Computed values

PET-OMat-S+D3(BJ) (machine-learned potential) predicts that In3GaSe3S in P3m1 has a bulk modulus K of 30 GPa.
SevenNet-0 (machine-learned potential) gives Fe2PtPd in Cmmm a bulk modulus K of 129 GPa.